Simulation summary

| Crystal | Symmetry | Method | Theoretical lowest direct bandgap [eV] | Crystal density [g/cm3] | Energy above the lowest-energy combination of other phases [meV per atom] |
|---|---|---|---|---|---|
| Ga$_5$P$_3$Te$_3$ | Pmm2 | HSE06 | 0.49 | 5.00 | 42 |